Task: estimate the HLE17 result for a (010) slab of SrSiO3 [Pna21] (16.9 Å film).
Answer: E_vac − E_CBM 1.71 eV

Q: What does WC give for a neutral vacant Cu site (Va_Cu) in a sheet of CuSO4 (24-atom cell)?
A: The E_vac − E_CBM is 7.30 eV.

Task: estimate the GGA-PBEsol result for a (100) slab of CaInO2Cl [C2/m] (16.2 Å film).
Answer: E_vac − E_CBM 4.35 eV

Task: estimate the r2SCAN+D3(BJ)-ATM result for the (11-20) surface of LaAuO [R-3m] (6.1 Å film).
Answer: E_vac − E_CBM 2.40 eV